Crystal, Space group, Method, Remark, Result
europium oxysulfate (Eu2O2(SO4)), "C2/c, no. 15", r²SCAN, -, Eu 5d partial density of states at the Fermi level per eV per Eu atom 0.011; Eu 4f partial density of states at the Fermi level per eV per Eu atom 0.39; S 3p partial density of states at the Fermi level per eV per S atom 0.001; O 2p partial density of states at the Fermi level per eV per O atom 0.024
CsTl2NbF8, P2/m, r²SCAN, -, cell volume per atom 22.6 Å³ per atom
lithium silver ruthenium fluoride (Li2AgRuF8), "Cmmm, no. 65", r²SCAN, -, E(VB) − E(VB−1) in the spin channel of the valence-band maximum 0.57 eV
La2MoCrC3, Cm, r²SCAN, -, size of the Cr NMR quadrupolar coupling C_Q 27.3 MHz; max. NQR freq. (Cr) 14.3 MHz
LaSbP2, "Cm, no. 8", HSE06, -, calculated electronic band gap 0.00 eV
calcium platinum boride (CaPt3B), "P-6m2, no. 187", r²SCAN, "metallic, and in good metals electrons carry most of the heat", electronic thermal conductivity at 300 K from the Wiedemann–Franz law (PBEsol) 92 W/(m·K); B/G 2.75; longitudinal speed of sound 4.43 km s⁻¹; sound velocity v_T (shear mode) 2.19 km s⁻¹; mean sound velocity v_m 2.46 km s⁻¹; characteristic Debye temperature Θ 294 K; theoretical minimum κ_L 0.79 W/(m·K)
sodium cerium plutonium bromide (Na2CePuBr8), "P2/m, no. 10", r2SCAN+U, -, magnetization M 0.50 μB/atom
lithium strontium vanadium nitride (Li3SrVN3), "R-3, no. 148", r²SCAN, -, energy separation ΔE to the next valence band 0.17 eV
magnesium palladium silicide (MgPdSi2), "P2_1/m, no. 11", r²SCAN, -, interband ε_2 averaged over 800–2500 nm 14
C18H10F2N2O, "P-1, no. 2", r2SCAN+rVV10 shifted to the HSE06 gap, -, "refractive index n at 36° from [100] (λ = 589 nm) 1.65; index of refraction at 589 nm along a principal axis tilted 10° from b 2.00; refractive index (589 nm, 52° from c) 2.13"
Y-Cu-Zn compound YCu2Zn5, "Immm, no. 71", r²SCAN, -, mean Y Bader volume 16.4 Å^3; mean Cu Bader volume 15.9 Å^3; mean Zn Bader volume 15.7 Å^3
Pd2AgZn5, I4/mmm, r²SCAN, -, unscreened Drude plasma energy 8.24 eV; minimum unscreened plasma energy over polarizations 8.17 eV; lowest plasmon excitation energy 11.68 eV; quasi-static Q_LSPR (−ε_1/ε_2) at 633 nm 2.5; solar-weighted absorptance of an optically thick sample 20 %; visible light transmittance of a 10 nm film 46 %
La2Rh4CuP3, P-4m2, r²SCAN, -, DOS at the Fermi level 0.42 per eV per atom
BaEr4Si5O17, P21/m, r²SCAN, -, V_zz at the Ba nucleus 9.81 ×10²¹ V/m²; asymmetry parameter of the electric field gradient at Ba 0.35; size of the Ba NMR quadrupolar coupling C_Q 56.0 MHz; max. NQR freq. (Ba) 28.6 MHz
Nb2AgSe2S4, "C2/m, no. 12", r2SCAN+rVV10, -, V_zz at the Se nucleus -10.9 ×10²¹ V/m²; asymmetry parameter of the electric field gradient at Se 0.77
indium tantalum oxide (InTa3O9), "Pnma, no. 62", r²SCAN, -, average Bader charge of In 2.07 e; average Bader charge of Ta 3.04 e; average Bader charge of O -1.24 e
cobalt nickel aluminum germanide (Co3NiAlGe3), "R3, no. 146", r²SCAN, -, C11 320 GPa; C12 126 GPa; C13 115 GPa; C33 305 GPa; C44 87.9 GPa; C14 0.9 GPa
Ba4GeBr3, P2/c, HSE06, -, calculated electronic band gap 0.00 eV
manganese zinc indium nitride (Mn4ZnInN2), "P-6m2, no. 187", r²SCAN, -, "bare plasma frequency ω_pl 3.00 eV; Fermi-surface rms average of v_F 3.88 ×10⁵ m/s; resistivity–mean free path product (ρλ) 23.8 ×10⁻¹⁶ Ω m²; lowest Drude plasma frequency 2.05 eV; ω_p,max 3.38 eV; figure of merit ρλ along the optimal transport axis 19.4 ×10⁻¹⁶ Ω m²"
barium nickel chromium oxide (BaNiCr2O8), "R-3, no. 148", r2SCAN+U, -, calculated electronic band gap 2.63 eV
lead zinc indium bromide (PbZnIn2Br6), "R-3, no. 148", r2SCAN+rVV10, -, cell volume per atom 31.9 Å³ per atom
La-Ni-Zn compound LaNi2Zn, "Pmmn, no. 59", r²SCAN, -, La 5d PDOS per atom integrated over occupied states 2.5; La 5d-band center vs. E_F (occupied states) -2.32 eV; La 4f PDOS per atom integrated over occupied states 0.2; La 4f-band center vs. E_F (occupied states) -1.71 eV; Ni 3d PDOS per atom integrated over occupied states 9.0; Ni 3d-band center vs. E_F (occupied states) -1.74 eV
C26H24CdF2N8O10, "P-1, no. 2", r2SCAN+rVV10, -, NN O–H separation 0.97 angstrom; NN N–H separation 1.02 angstrom; NN C–H separation 1.08 angstrom; NN C–O separation 1.22 angstrom; NN C–N separation 1.32 angstrom; NN C–F separation 1.35 angstrom
KPbMnBr5, C2/c, r2SCAN+U+rVV10, -, formation energy -1.31 eV atom⁻¹